Calculations on UK3Si2O8 (#164) with r²SCAN+U yield a valence band edge splitting ΔEv between spin channels of 0.03 eV and an E_CBM(opposite spin) − E_CBM of 0.16 eV.
Calculations on BiAg2F6 (#12) with DFT-r2SCAN yield a valence band edge splitting ΔEv between spin channels of 0.30 eV and an E_CBM(opposite spin) − E_CBM of 3.43 eV.
Calculations on FeBaPoO6 (#5) with r²SCAN+U yield a valence band edge splitting ΔEv between spin channels of 0.79 eV and an E_CBM(opposite spin) − E_CBM of 0.21 eV.
Calculations on GaAgKF6 (#5) with DFT-r2SCAN yield a valence band edge splitting ΔEv between spin channels of 0.33 eV and an E_CBM(opposite spin) − E_CBM of 3.81 eV.
With DFT-r2SCAN, we obtain for Yb2Ti2O7 (Fd-3m) a valence band edge splitting ΔEv between spin channels of 0.22 eV and an E_CBM(opposite spin) − E_CBM of 2.29 eV.
With r²SCAN+U+rVV10, we obtain for VCs6Cl8 (#225) a valence band edge splitting ΔEv between spin channels of 2.32 eV and an E_CBM(opposite spin) − E_CBM of 0.07 eV.
Calculations on C16H20Cl2CuN4O10 (#2) with r²SCAN+rVV10 yield a valence band edge splitting ΔEv between spin channels of 0.60 eV and an E_CBM(opposite spin) − E_CBM of 1.69 eV.
Calculations on PuScCaO6 (#163) with r²SCAN+U yield a valence band edge splitting ΔEv between spin channels of 0.10 eV and an E_CBM(opposite spin) − E_CBM of 0.20 eV.